Computed values

Task: estimate the HSE06 on r2SCAN geometries result for an O atom (bonded to 1 In, 1 Ga and 2 Zn; to 1 In, 1 Ga and 1 Zn without the defect; 3.09 Å from the defect) at interstitial H (charge -1; as a hydroxyl; nearest metals Ga at 2.5 Å, In at 2.6 Å, Zn at 2.8 Å, In at 3.0 Å and In at 3.1 Å) in underdense amorphous InGaZnO4 of density 5.24 g/cm³ (remark: such values missed their lab check; a learned potential made the glass; metals trap two of the electrons, and in HSE06 such forms are almost never as stable as charge +1).
Answer: NQCC C_Q for ¹⁷O 3.88 MHz